## bond cleavage in CH3CHCH2* yielding CH2CHCH2* and H* on the Co/Si-terminated (100) facet of CoSi decorated with Si adatoms at 15.4 nm⁻², 1.17 nm² cell
rev-vdW-DF2 results
remark: this method missed its lab check on clean surfaces' barriers; the surface itself rearranges; the barrier may be too high, as the path starts above the reactants' lowest state; the layer rearranges into a higher form than its reference, and a lower one may exist
activation energy from the adsorbed reactant: 1.78 eV